Calculated properties

Crystal	Space group	Theory	B0 [GPa]	lab value
Sc3Sb2S	P-3m1	r2SCAN	78	-
kesterite-type Ag₂ZnGeS₄	-	r2SCAN	66	-
intermetallic VFe₄Co	P3m1	r2SCAN	167	-
Ba2Sb2O7	Imma	r2SCAN+rVV10	144	-
intermetallic FeCd	P6/mmm	r2SCAN	82	-
Ba4FeNbO8	Cmmm	r2SCAN+U	110	-
topaz (Al₂SiO₄F₂)	-	r2SCAN	165	bulk modulus 170.1 GPa (topaz, single crystal, 293 K, Reuss value from single-crystal elastic constants)
argyrodite Li₆O(PO₄)Cl	-	r2SCAN	66	-
SbAsTe₃	C2/m	r2SCAN+rVV10	25	-
lithium tungsten oxide Li₇W₅O₁₆	P1	r2SCAN+U	92	-
silver tin telluride AgSn₂Te₃	Immm	r2SCAN	50	-
GdCuO2	R-3m	r2SCAN	123	-